Calculated properties

Compound	System	Functional	Remark	Δγ_GB (specific resistance change from the clean GB) [fΩ m²]	Resistance-area product [fΩ m²]	Mean reflection coefficient for electrons [%]	Area-normalized Landauer conductance [×10¹⁵ S/m²]
F-doped Σ5 (210)[001] symmetric tilt grain boundary in fcc Rh	interstitial solute, areal density 6.19 nm⁻²	r2SCAN + Landauer transport	this method missed its lab check on pure metals' clean boundaries; the solute changed the boundary's structure; may not be converged	0.194	0.503	54.2	1.079
Mn at the (10-12)[1-210] symmetric tilt grain boundary in hcp Ru	occupying Ru lattice sites, 5.84 solutes per nm²	PBEsol + Landauer transport	the same calculation in r2SCAN missed its lab check on pure metals' clean boundaries; the functionals differ widely on the added resistance; what a magnetic solute adds depends strongly on the functional; the functionals differ on the solute's moment; may not be converged; its magnetic state is unsure	-0.041	0.504	46.6	0.9254